## ZrTa4S8 [P63/mmc]
r2SCAN results
Zr 4d electron count per atom (filled states): 2.7
Ta 5d electron count per atom (filled states): 4.0
S 3p electron count per atom (filled states): 4.5
S 3p-band center vs. EF (occupied states): -4.72 eV